DFT results

RhAl3 (space group P63/mmc)
functional: r2SCAN
density: 5.03 g/cm³
energy above competing phases: 5 meV/atom
cohesive energy: 4.75 eV/atom
states at Fermi level: 0.17 per eV per atom

GaAlN2 (space group R3m)
functional: r2SCAN
density: 4.75 g/cm³
energy above competing phases: 20 meV/atom
cohesive energy: 5.12 eV/atom

LiMg11HgAu5Al6O24 (space group P-1)
functional: r²SCAN+rVV10
density: 6.81 g/cm³
energy above competing phases: 41 meV/atom
cohesive energy: 5.28 eV/atom

NdPtSe3 (space group Cmcm)
functional: r2SCAN
density: 8.67 g/cm³
energy above competing phases: 110 meV/atom
states at Fermi level: 0.28 per eV per atom